formula	symmetry	functional	remark	electron-phonon resistivity at 300 K [μΩ·cm]
Ba2GaSi	Amm2	DFT (r2SCAN)	doubtful	239.0